1. Y2RuPt3Ga4 (space group P-4m2, No. 115): DFT (r2SCAN) single-crystal elastic constant C11 180 GPa, single-crystal elastic constant C12 117 GPa, single-crystal elastic constant C13 123 GPa, single-crystal elastic constant C33 178 GPa, single-crystal elastic constant C44 31.0 GPa, single-crystal elastic constant C66 45.2 GPa